Computed values

* Ge2BSb [I-42d, no. 122], (100) surface plane: r2SCAN surface energy σ 0.96 J/m²
* HoFe4Al8 [I4/mmm, no. 139], (101) surface plane: r2SCAN surface energy σ 1.88 J/m²
* ThRu3Si2 [P6/mmm, no. 191], (11-21) surface plane: r²SCAN+rVV10 surface energy σ 2.16 J/m²
* Heusler Co2FeSi, (331) surface plane: r2SCAN surface energy σ 2.60 J/m²
* Ni5(PO4)4 [P-1, no. 2], (02-1) surface plane: r2SCAN surface energy σ 0.70 J/m²
* PbMgO3 [R3c], (11-20) surface: r2SCAN surface energy σ 1.31 J/m²
* Zr3WN6 [Ia-3, no. 206], (332) surface plane: r2SCAN surface energy σ 1.33 J/m²
* Fe5Zn4 [I4/mmm, no. 139], (110) surface plane: r2SCAN surface energy σ 1.44 J/m²
* GaTi4N3 [P63/mmc, no. 194], (10-10) surface plane: PBEsol surface energy σ 2.07 J/m²
* BaScO3 [Pm-3m, no. 221], (110) surface plane: r2SCAN surface energy σ 0.64 J/m²
* Ca2Pd6Sb [R-3m, no. 166], (01-12) surface plane: r2SCAN surface energy σ 1.14 J/m²
* BiMoO4 [Cmcm, no. 63], (102) surface plane: r2SCAN surface energy σ 0.81 J/m²
* Co5Ni4 [I4/mmm, no. 139], (211) surface plane: r2SCAN surface energy σ 2.58 J/m²
* Eu3HgO [Pm-3m, no. 221], (211) surface plane: r²SCAN+rVV10 surface energy σ 0.86 J/m²
* SrPd2Pt3 [P6/mmm, no. 191], (21-31) surface plane: PBEsol surface energy σ 1.71 J/m²
* Fe7Ga(PO4)8 [P1, no. 1], (100) surface plane: r²SCAN+U surface energy σ 0.60 J/m²